Calculated properties

Crystal, Case, Method, Remark, Result
cubic ceria, "Rh on the Ce site, with the pure elements as reservoirs", r²SCAN with HSE06 band edges, not checked against measurements, formation energy (EF = Eg/2) 11.31 eV; most stable charge state with the Fermi level at midgap 0.00 e
free-standing (-111) slab of monoclinic (P21/c) Hf0.5Zr0.5O2 with 6 cation layers, "Hf and Zr in alternate planes, with 2 H2O taken up on each face, doped with 2 La for Hf and 1 O vacancy per 44 Å² cell, dopants in the outermost cation layer at the face with the higher vacuum level before doping", one-shot HSE06 on r²SCAN+rVV10 orbitals and geometries, the same calculation in r2SCAN+rVV10 missed its lab check; includes a lasting rearrangement of the host, "dopant segregation energy (mid-film reference, negative when segregation is favored) -1.186 eV per La"